Calculated properties

1. strontium aluminum selenide SrAl2Se4 (space group I422): PBE0 calculated energy band gap 4.7 eV
2. PtZn3 intermetallic (space group I4/mmm): HSE03+SOC density of electronic states g(E) within roughly 0.2 eV on either side of the Fermi level 0.189 states/eV per atom, avg. Fermi velocity vF 10.41 10⁵ m/s
3. L12 Co3Ti, (001) plane strained biaxially by +1.5%, remaining dimensions unchanged: PBEsol (remark: without LO-TO splitting) top zone-centre optical mode 282 cm-1
4. vanadium tantalum niobium carbide VTa3Nb2C6 (space group P3m1): HSE06 (remark: doubtful: it includes the strain energy of another functional's geometry) ΔHf -0.7 eV per atom
5. Ir2PdLi3 intermetallic (space group Cmmm): r²SCAN (remark: doubtful) cell parameter along the b axis 12.73 Å
6. BaSr5O6 (space group P-62m): PBEsol bulk modulus 86 GPa
7. Ta2TiAl9 intermetallic (space group Fmmm): HSE06 (remark: doubtful: it includes the strain energy of another functional's geometry) ΔHf -0.4 eV per atom
8. In4BPAs4 (space group Imm2): LDA volume 24 Å3/atom
9. GaIn5P4As2 (space group P1): HSE06 volume 26 Å3/atom
10. CuNbO3 (space group R-3), on the lattice of CuVO3: HSE06 calculated energy band gap 2.2 eV [observed: unstrained CuNbO3 (monoclinic, C2/m): band gap 2.0 eV]
11. RbSc2Cl7 (space group Cmmm): PBEsol bulk modulus 40 GPa
12. Zn3AgKS3O (space group Cm): HSE06 volume 20 Å3/atom
13. hafnium zirconium tin sulfide HfZrSn2S8 (space group C2/m): optB86b-vdW (remark: doubtful: it includes the strain energy of another functional's geometry) E_mix (ref. ZrSnS4 and HfSnS4, both P2/m) 0.201 meV/atom
14. magnesium sulfide (space group P4_2/mnm), same cell size and shape as MgSe: HSE06 calculated energy band gap 3.8 eV
15. Ge3As4 (space group P-43m), same cell size and shape as Sn3As4: TASK calculated energy band gap 0.4 eV
16. Sc2ZnAl3 intermetallic (space group R-3m): MACE-MPA-0 (machine-learned potential) bulk modulus 92 GPa
17. uranium nitride bromide (space group P4/nmm): r²SCAN max. atomic spin moment ms 1.621 μB
18. SrNiAuAg intermetallic (space group R3m): SCAN (remark: doubtful: it includes the strain energy of another functional's geometry) ΔHf -0.3 eV per atom
19. BaCu3O4 (space group Cmmm): PBEsol+SOC magnetic moment per atom 0.1 μ_B/atom
20. SiGe (space group P3m1): PBEsol lowest optical-branch frequency at the BZ center (negative for an imaginary mode) 56.94 cm-1
21. SrNbO3 (space group R-3c): r²SCAN unit-cell edge length a 5.712 Å, c-axis lattice parameter 13.93 Å, crystallographic density Dx 5.785 g/cc, avg. NN distance rNN 2.155 Å
22. NaBaSF (space group P4/nmm): PBEsol volume 22 Å3/atom
23. Al4Ga4TeSe7 (space group P3m1), uniaxial strain ε = -2% along [11-20]: r2SCAN+D3(BJ) lowest optical-branch frequency at the BZ center (negative for an imaginary mode) 12.60 cm-1
24. In7As2Sb5 (space group R3m), +1.5% uniaxial deformation along [11-20], cell otherwise fixed: revPBE0 calculated energy band gap 0.4 eV